Computed values

With r²SCAN+rVV10, we obtain for the reaction HfCl4 → HfCl3* + Cl* at a full inhibitor layer of 1-octanethiol (bound by OctSH → C8H17S* + ½ H2; 5.7 per nm²) on bare Ru(0001) (1.57 nm² cell) (remark: not checked against measurements; the top may be a constrained point on the way into the layer) a transition-state energy (relative to the separated reactants) of 2.79 eV and a shift of the transition-state energy by the inhibitor (inhibited less uninhibited surface, each at its best site) of 5.61 eV. With rev-vdW-DF2//r²SCAN+rVV10, we obtain for the reaction [C3H4F3S]* + MoCl5 → Cl* + [C3H4F3S]MoCl4* at a full inhibitor layer of CF3C2H4SH (bound by CF3C2H4SH → C3H4SF3* + ½ H2; 6.1 per nm²), less one molecule per cell, on bare W(110) slab (surface cell area 1.48 nm²) (remark: not checked against measurements; the reference layer relaxed to a lower form; the top may be a constrained point on the way into the layer) a transition-state energy (relative to the separated reactants) of 1.00 eV. With optB88-vdW//r²SCAN+rVV10, we obtain for the reaction Hf(NMe2)4 → HfC8H24N4(H)* (in which the surface's O-H bond parts, with what it took from the surface in brackets; Hf(NMe2)4 = tetrakis(dimethylamido)hafnium) at a full inhibitor layer of (3-aminopropyl)triethoxysilane (bound by APTES + H* → SiC7H18NO2* + C2H6O; 1.7 per nm²), less one molecule per cell, on amorphous HfO2 with 6.7 OH per nm² (1.19 nm² cell) (remark: not checked against measurements; from a constrained structure, not a true saddle; one patch of a glass that a learned potential made; the reference layer relaxed to a lower form) a transition-state energy (relative to the separated reactants) of -1.32 eV and an activation barrier (from the adsorbed state) of 0.31 eV.